{"formula": "CaF2", "sg": "Fm-3m", "xc": "HSE06+BSE", "binding energy of the first direct exciton [eV]": 1.223, "n(589 nm) with excitonic effects": 1.530, "observed": "exciton binding energy = 1 eV (single crystal, from exciton peak to conduction band bottom, spectra accuracy about 0.6 eV, X-ray emission/quantum yield spectra), refractive index = 1.41 (3-5 um infrared band)"}